beta-Si$_{3}$N$_{4}$, $\mathrm{P_{Si}}$-$\mathrm{H_{i}}$, net spin 1 μB at charge +1 and 0 μB at charge 0 by hybrid DFT (HSE06) (remark: it has rearranged away from the named sites; one charge is never the lowest (negative U); such barriers missed their lab check, and real ones can be far lower) -> Marcus capture barrier (electron capture at charge +1) 2.15 eV, Marcus capture barrier (hole capture at charge 0) 0.00 eV
Si, $\mathrm{N_{Si}}$-$\mathrm{V_{Si}}$, net spin 1 μB at charge 0 and 0 μB at charge -1 by HISS (remark: the spin is unsure; other motions may carry the capture; the carrier moves to other atoms on the way, and a lower barrier may exist; such barriers missed their lab check, and real ones can be far lower) -> Marcus capture barrier (hole capture at charge -1) 0.53 eV
4H-SiC, $\mathrm{Be_{Si}}$ defect, on the hexagonal site of Si, net spin 2 μB at charge 0 and 1 μB at charge -1 by HISS (remark: the spin is unsure; the carrier changes its orbital on the way; from an extrapolated curve; such barriers missed their lab check, and real ones can be far lower) -> Marcus capture barrier (electron capture at charge 0) 2.32 eV, classical capture barrier from the configuration-coordinate curves (hole capture at charge -1) 0.00 eV, Marcus capture barrier (hole capture at charge -1) 0.00 eV
monoclinic HfO$_{2}$ [P2$_{1}$/c, monoclinic], $\mathrm{Te_{O}}$ defect, on the O site with 3 Hf neighbours at a mean 2.08 Å, net spin 0 μB at charge +2 and 1 μB at charge +1 by DD-r²SCAN (remark: it has rearranged away from the named sites; a lower electronic state was found; one charge is never the lowest (negative U); such barriers missed their lab check, and real ones can be far lower) -> Marcus capture barrier (electron capture at charge +2) 0.25 eV
α-quartz SiO$_{2}$ [P3$_{2}$21, trigonal], $\mathrm{Bi_{Si}}$ defect, net spin 1 μB at charge 0 and 0 μB at charge -1 by hybrid DFT (HSE06) (remark: other motions may carry the capture; one vibration describes it poorly; such barriers missed their lab check, and real ones can be far lower) -> Marcus capture barrier (electron capture at charge 0) 1.83 eV
GaN, $\mathrm{Ni_{i}}$ defect, net spin 1 μB at charge +1 and 0 μB at charge 0 by HISS (remark: such barriers missed their lab check, and real ones can be far lower) -> Marcus capture barrier (electron capture at charge +1) 0.01 eV, Marcus capture barrier (hole capture at charge 0) 1.05 eV
β-Ga2O3 [C2/m], interstitial C, net spin 1 μB at charge +3 and 0 μB at charge +2, in a metastable form at charge +3 by HISS (remark: one charge is never the lowest (negative U); other motions may carry the capture; one vibration describes it poorly; such barriers missed their lab check, and real ones can be far lower) -> Marcus capture barrier (electron capture at charge +3) 0.28 eV
Ge, $\mathrm{N_{Ge}}$-$\mathrm{Si_{Ge}}$, net spin 0 μB at charge +1 and 1 μB at charge 0 by DD-r²SCAN (remark: a lower electronic state was found; other motions may carry the capture; the carrier moves to other atoms on the way, and a lower barrier may exist; one charge would lose its carrier to a band; such barriers missed their lab check, and real ones can be far lower) -> Marcus capture barrier (electron capture at charge +1) 0.23 eV